Simulation summary

## MnBeSi (Imm2)
DFT (r2SCAN) results
E: 269 GPa

## monoclinic Ti₂HgN₂Cl₄ (P2₁/c, No. 14)
r²SCAN+rVV10 results
E: 41 GPa

## monoclinic PO₂ (Cm, No. 8)
r²SCAN+rVV10 results
E: 58 GPa

## triclinic TcNdB₂O₈ (P1̄, No. 2), spin polarisation off
r²SCAN+rVV10 results
E: 48 GPa

## orthorhombic AuGd (Cmcm, No. 63)
DFT (r2SCAN) results
E: 66 GPa

## TlPrHgTe3 (R3m)
r²SCAN+rVV10 results
E: 32 GPa

## monoclinic CrGeO₄H (Pm, No. 6)
DFT (r2SCAN) results
E: 320 GPa

## AlB2-type LuB2 (P6/mmm), no spin
DFT (r2SCAN) results
E: 415 GPa

## rhombohedral Mg₅Pb₂Se₇ (R3̄m, No. 166)
r²SCAN+rVV10 results
E: 96 GPa

## VCoP (Pnma)
DFT (r2SCAN) results
E: 353 GPa

## monoclinic Ge₃O₄F₄ (Pm, No. 6)
r²SCAN+rVV10 results
E: 75 GPa

## monoclinic NiLaC₂ (Cc, No. 9)
DFT (r2SCAN) results
E: 188 GPa